Simulation summary

Calculations on NiCoRu₂ in P2/m, monoclinic with AM05 (remark: doubtful: it includes the strain energy of another functional's geometry) yield a formation energy of 0.42 eV per atom.
Calculations on Sn₄S₇Se in Pm, monoclinic with SevenNet-l3i5+D3(BJ) (machine-learned potential) yield a bulk modulus of 33 GPa.
With MACE-MPA-0 (machine-learned potential), we obtain for MoWO₆ in P4mm, tetragonal ((001) in-plane biaxial strain of +2%) a volume of 14.9 Å³ per atom.
Calculations on SnSi₂O₆ in C2, monoclinic with LDA yield a lattice constant a of 9.036 Å, a lattice constant b of 4.769 Å, a lattice constant c of 5.611 Å, a density of 3.721 g/cm³, a mean distance to the nearest neighbour of 1.654 Å and a β of the conventional cell of 90.63 °.